First-principles data

Compound	Symmetry	Theory	Result	experimental value
hexagonal N2 S1 Sb1 Zr4	P-6m2	DFT (r2SCAN)	unscreened plasma energy of free electrons 3.84 eV; least unscreened plasma energy over polarisations 2.97 eV; lowest plasmon 18.56 eV; plasmonic quality −ε1/ε2 at 633 nm 0.29; sunlight absorbed by an opaque piece 41 %; daylight through a 10 nm film 26 %	-
hexagonal Al1 B8 Nb1 Ta2	P6/mmm	DFT (r2SCAN)	nearest neighbours (B–B) 1.76 Å; nearest neighbours (Al–B) 2.39 Å; nearest neighbours (Ta–B) 2.40 Å; nearest neighbours (Nb–B) 2.44 Å	-
ottemannite Sn2S3	Pnma	r2SCAN + spin-orbit coupling	valence spin splitting 0.00 meV; valence spin splitting coefficient α 0.00 eV Å; conduction spin splitting 0.00 meV; conduction spin splitting coefficient α 0.00 eV Å	-
tetragonal Au1 Ge4 La2 Zn3	P-4m2	DFT (r2SCAN)	field gradient Vzz (La) 1.85 ×10²¹ V/m²; field gradient's asymmetry (La) 0.82; quadrupole coupling size (La) 9.23 MHz; highest NQR line (La) 1.84 MHz	-
monoclinic Bi2 Ca1 In3	C2/c	r2SCAN+rVV10	volume 28.7 Å³ per atom	-
YAgZn3	Cmcm	DFT (r2SCAN)	interband ε2 (3 eV) 8.5; interband ε2 (5 eV) 7.2	-
tetragonal La3 N3 Ni2 P2	I4/mmm	DFT (r2SCAN)	shear modulus 83.6 GPa; Young's modulus 212 GPa; Poisson ratio 0.27; density 6.85 g/cm³; hydrostatic bulk modulus 151 GPa; universal anisotropy index 0.08	-
Na4SnGe2S6	C2	hybrid DFT (HSE06)	calculated least direct gap 2.79 eV; calculated band gap with spin-orbit coupling 2.62 eV; calculated least direct gap with spin-orbit coupling 2.76 eV	Na4SnGe2S6 (monoclinic): band gap 2.06 eV